Simulation summary

Calculations on LaCo$_{5}$P$_{2}$ [Immm, no. 71] with r²SCAN yield an unscreened plasma frequency of 2.79 eV, an RMS Fermi velocity of 2.42 ×10⁵ m/s, a ρ$_{0λ}$ product of 16.6 ×10⁻¹⁶ Ω m², a smallest principal plasma frequency of 2.43 eV, a largest principal plasma frequency of 3.15 eV and a ρ$_{0λ}$ along the best axis of 12.7 ×10⁻¹⁶ Ω m².